DFT results

According to r2SCAN+rVV10, KCaIBr2 (space group Cmcm) has a first-neighbor distance r(Ca–Br) of 2.90 Å, a first-neighbor distance r(Ca–I) of 3.09 Å and a first-neighbor distance r(K–Br) of 3.35 Å.

According to r2SCAN, YGaO3 (space group P63/mmc) has a non-SOC r2SCAN band gap of 3.29 eV.

At the r2SCAN level, Ba2CuTi2F14 (space group C2/c) shows a separation of the two highest valence bands in the VBM spin channel of 0.00 eV and an absolute VBM↑–VBM↓ separation of 0.59 eV.

According to r2SCAN+rVV10, KZrSe2F (space group P21/m) has a 2p orbital population per F atom (occupied states) of 5.6 and an occupied F 2p band centre relative to the VBM of -5.19 eV.

At the r2SCAN+rVV10 level, C13H13BrO3 (space group Cc) shows an electron m* at 5° relative to [101] of 2.9 m₀, an electron mass parallel to the b-axis of 3.5 m₀ and an electron m* at 20° relative to the a axis of 15 m₀.

According to r2SCAN with spin–orbit coupling, trisilver phosphate (space group Pmn21) has a VB spin splitting of 5 meV, a valence-band spin-splitting coefficient α of 0.13 eV Å and a CB spin splitting of 0.00 meV.

According to r2SCAN shifted to the HSE06 gap, Rb3Mg2CdF9 (space group P-3m1) has a RI (long-wavelength limit) of 1.47, an ε_inf of 2.16, a refractive index n (λ = 589 nm) of 1.48, a Δn(λ → ∞) of 0.001, a Δn at 589 nm of 0.001 and a ν_d of 100.

According to r2SCAN, Zr4GaN2 (space group Cmcm) (remark: metallic, and in good metals electrons carry most of the heat) has a Wiedemann–Franz electronic thermal conductivity at 300 K of 19 W/(m K), a B/G ratio of 1.76, a longitudinal elastic wave velocity (v_l) of 6.64 km s⁻¹, a speed of sound (transverse waves) of 3.77 km s⁻¹, a mean sound speed of 4.20 km s⁻¹, a T_Debye of 499 K and a glass limit of κ_lat of 1.3 W/(m K).